Computed values

an adlayer of SiCl on Si-terminated PtSi(011) (axes b < a < c), 1.58 nm² cell by r²SCAN+rVV10//rev-vdW-DF2 (remark: not checked against measurements; the surface itself rearranges) -> average formation energy per adsorbate at a coverage of 7.6 nm⁻², relative to gas-phase SiH4, HCl and H2 -1.34 eV
EtCp/Ru(10-15), surface cell area 1.69 nm² by r²SCAN+rVV10//rev-vdW-DF2 (remark: not checked against measurements) -> mean energy of formation per adsorbate from CH4(g) and H2(g) at 0.6 per nm² 4.96 eV, mean energy of formation per adsorbate from CH4(g) and H2(g) at 1.2 per nm² 4.96 eV, mean energy of formation per adsorbate from CH4(g) and H2(g) at 1.8 per nm² 5.01 eV, mean energy of formation per adsorbate from CH4(g) and H2(g) at 2.4 per nm² 5.04 eV, mean energy of formation per adsorbate from CH4(g) and H2(g) at 3.0 per nm² 5.59 eV, mean energy of formation per adsorbate from CH4(g) and H2(g) at 4.1 per nm² 6.36 eV